{"compound": "hexagonal Sc3PtGa5", "space_group": "P-62m", "system": "(10-10) facet, 22.9 Å film", "method": "HSE06", "electron work function [eV]": 3.83}
{"compound": "monoclinic Ga6P3As2Sb", "space_group": "Cm", "system": "neutral Ga vacancy defect (site 1 of 6), 36-atom cell, from the pure elements", "method": "mBEEF", "remark": "doubtful: it includes the strain energy of another functional's geometry", "formation energy E_f [eV]": 3.87}
{"compound": "cubic TiIrCuAl", "space_group": "F-43m", "system": "substitutional Co impurity at the Ir site, 1 in 8", "method": "r²SCAN", "lattice parameter a [angstrom]": 6.039, "mean dopant-site bond length (CN = 8) [angstrom]": 2.559, "volume change per atom [%]": -1.066}
{"compound": "tetragonal Mn2Pd9Al", "space_group": "P4/mmm", "method": "N12", "DOS near EF (about ±0.4 eV) [states/eV per atom]": 0.857, "spin polarization near the Fermi level [%]": 5.04, "maximum local spin moment [μB]": 3.708}
{"compound": "tetragonal Mg2AuIn", "space_group": "P4/mmm", "system": "neutral Mg vacancy defect, 32-atom cell, from the pure elements", "method": "SOGGA", "remark": "doubtful: it includes the strain energy of another functional's geometry", "formation energy E_f [eV]": 1.38}
{"compound": "trigonal Rb2LiMnH6", "space_group": "P-3m1", "method": "MACE-MPA-0 (machine-learned potential)", "Hill shear modulus [GPa]": 13.41, "VRH Young's modulus [GPa]": 33.49, "elastic stiffness c11 [GPa]": 47.90, "elastic stiffness c12 [GPa]": 16.28, "elastic stiffness c13 [GPa]": -1.04, "elastic stiffness c33 [GPa]": 76.22}
{"compound": "monoclinic ordered Sn0.2Ge0.8Te", "space_group": "Cm", "system": "(010) facet, 6.3 Å film", "method": "HSE06@PBE", "electron affinity χ [eV]": 4.12}
{"compound": "hexagonal CrRu2", "space_group": "P63/mmc", "method": "LDA", "DOS near EF (about ±0.2 eV) [states/eV per atom]": 0.755}